Calculated properties

Q: What does a mean-field microkinetic model on rev-vdW-DF2 (worse than guessing on published processes) give for thermal ALD of Ir on Ir(100) from Ir(hfac)(CO)2, then SiH4 (doses: 10 Pa for 2 s then 100 Pa for 10 s, with 5 s purges, hfac: hexafluoroacetylacetonate) (remark: this model missed its lab check; the model has no sink for the precursor's carbon, so any that stays limits growth; no growth of Ir, with solid Si favoured; that may be false, as this functional puts deposition too far uphill)?
A: The net GPC (Ir, 100 °C) is 0.00 atoms/nm², the net GPC (Ir, 200 °C) is 0.00 atoms/nm², the net GPC (Ir, 300 °C) is 0.00 atoms/nm² and the net GPC (Ir, 400 °C) is 0.00 atoms/nm².

Q: What does LAK on r2SCAN geometries give for an In atom (bonded to 5 O; 3.09 Å from the defect) at interstitial H (charge -1; as H on metal; nearest metals In at 1.8 Å, In at 2.0 Å, In at 3.1 Å, In at 3.2 Å and In at 3.2 Å) in amorphous In2O3 (remark: such values missed their lab check, which had only other elements; a learned potential made the glass; usually not the lowest form at this charge)?
A: The ¹¹⁵In NQCC (C_Q) is -203 MHz.

Q: What does B3LYP-D4/C-PCM with 12 explicit outer waters give for [Pb(C6H6O7)(H2O)5]⁰(aq) (pentagonal pyramidal, singlet, ligand bound by 1 carboxyl O, protonated at alcohol O and carboxyl O; ligand, in any protonation state: citrate)?
A: The avg. d(Pb–O_carboxyl) is 2.411 angstrom, the mean Pb–O(water) bond distance is 2.705 angstrom, the nHB donated to outer-shell waters is 5 and the hydrogen-bond number NHB (donor: outer waters, acceptor: solute) is 8.

Task: estimate the HSE06 ΔSCF on r2SCAN+rVV10 geometries result for a Cl atom (bonded to Nb; Cl-Nb 2.37 Å) of intact adsorbed NbCl5 on clean (0001) face of Al2O3 in the alpha phase (coverage 0.73 per nm²) (remark: its lab check passed, but had no case like this; at best metastable, as a reacted form is lower; less sure, as electrons probably drifted into a level that the hole pulls down).
Answer: EB(Cl 2p3/2) (adsorbate-free surface E_vac = 0, calibrated to one experimental line) 203.42 eV

Task: estimate the r2SCAN with HSE06 band edges result for interstitial Cu in HfSiO4 in I41/amd (remark: a lower state may be missing; a further charge may be stable; the carriers may be the host's own).
Answer: lower end of the stable charge-state range -1 e

Task: estimate the r2SCAN+rVV10 result for bare Rh(111) following fluorine adsorption, 24.1 × 10¹⁴ cm⁻² F added (0.75 nm² cell) (remark: a rebuilt layer, which a real surface needn't reach; from a provisional projection; r2SCAN+rVV10's magnetism here may be an artefact).
Answer: average ICOHP of the F-Rh bonds for added F coordinated to 2 Rh -2.58 eV and avg. F-Rh bond order from ICOBI, added F on 2 Rh 0.35

Q: What does HSE06 on r2SCAN geometries give for an In atom (bonded to 6 O; 3.68 Å from the defect) at an O vacancy holding two H (charge 0; as two H on metals; the missing O was bonded to 2 In and 2 Zn; nearest metals Zn at 2.0 Å, In at 2.1 Å, Zn at 2.5 Å, In at 2.7 Å and In at 3.4 Å) in a-In-Zn-O (cation ratio In:Zn = 1:1) (remark: such values missed their lab check, which had only other elements; a learned potential made the glass; the structure isn't a minimum in HSE06; the sign means little, as η is near 1)?
A: The ¹¹⁵In NQCC (C_Q) is 39 MHz.

Task: estimate the harmonic transition-state theory on rev-vdW-DF2 result for the reaction SiH3CH3* → SiH2CH3* + H* on Ni/Si-terminated NiSi(111) precovered with 1.9 (Cp) per nm² (1.54 nm² cell) (remark: this method missed its lab check on clean surfaces' barriers; an adsorbed state may be short-lived).
Answer: log₁₀ of the forward rate constant kf (s⁻¹) at 200 °C 9.2, log₁₀ of the forward rate constant kf (s⁻¹) at 300 °C 9.4 and log₁₀ of the forward rate constant kf (s⁻¹) at 400 °C 9.6